First-principles data

We ran DD-r²SCANH with spin-orbit coupling on BaO6SiTe (space group P312, #149) and found that its calculated E_gap is 7.2 eV.

We ran r2SCAN on a (310)-oriented HgIn3Ir surface (space group Pm-3m, #221) and found that its work function Φ is 4.1 eV.

When Mg8N6Zn (space group P63/mcm, #193) is calculated with HSE06, the calculated E_gap is 2.2 eV.

When Fe5Co2 (space group R-3m) is calculated with Meep, on r²SCAN, the photomask dense-line image contrast is 94.1 % and the reticle-induced offset in best focus between two pitches is 15.5 nm.

When KNaNb2O6 (space group Pm) is calculated with r2SCAN, the density ρ is 4.49 g/cc, the energy above the convex hull of competing phases is 13 meV atom⁻¹ and the E_coh is 5.92 eV per atom. As measured, Na0.5K0.5NbO3 (alloy, Amm2) has a density of 4.46 g/cm³ (ceramic, hot pressed, 98.9% dense).

We ran HSE06, with r²SCAN's spin-orbit correction on CdGeIn2N4 (space group I-42m, #121) (wavelength: 850, thickness: 1200, diameter: 5, bias: 3.4, gap: HSE06, bands: hse06, hole mobility: 7) (remark: with an input set by hand) and found that its calculated photodiode band gap is 1.16 eV.

When HISSr (space group Pnma, #62) is calculated with HSE06+D3, the E_form is -1.4 eV per atom.

We ran r2SCAN on YIr2O6 (space group P-31m) and found that its phonon mean free path at 50% cumulative lattice thermal conductivity at room temperature (BTE, r2SCAN) is 33.0 nm and its 4ph scattering rate Γ_4ph normalised by the total rate for heat-carrying modes at room temperature (BTE with r2SCAN force constants) is 3.0 %.

We ran G0W0 with spin-orbit coupling on Bi6MoO12 (space group R-3, #148) and found that its calculated E_gap is 2.6 eV.

We ran r²SCAN, with independent particles on MAX-phase InNZr2 and found that its k_film(193 nm) is 2.19 and its Re(ñ) of the film at 193 nm is 1.86.

When ordered BiOBr0.5Cl0.5 (space group P4mm, #99) is calculated with DD-r²SCANH with spin-orbit coupling, the DD-r2SCANH minimum direct gap minus fundamental gap is 0.35 eV.

We ran Meep, on r²SCAN on Au3Pd2Y3 (space group P4/mmm, #123) and found that its polarization extinction ratio (PER) of the wire grid at 248 nm is 33.2 dB and its wire grid polarizer transmission (248 nm) is 45 %.

When NbMoO4 (space group Cmmm) is calculated with r2SCAN, the net spin moment is 0.0 μB/atom.

When GeMnRu (space group C2/m, #12) is calculated with r²SCAN+DMFT at 600 K with a fixed double counting, paramagnetic, with an assumed rate for phonons, the ρ (paramagnetic, DMFT, T = 600 K) is 144 μΩ cm and the DMFT thermopower in the paramagnetic state at 600 K is 4 μV K⁻¹.

When ordered Hf0.5Zr0.5N (space group R-3m, #166) is calculated with the Boltzmann equation for a metal (r²SCAN, scaled by Ziman's formula, with PBEsol's spin-orbit correction), the r2SCAN Ziman electron-phonon resistivity at 77 K, SOC-corrected where applicable is 2.32 μΩ cm.

We ran r²SCAN+rVV10 on In11S16 (space group P-4m2, #115) and found that its V/N is 24 Å3/atom.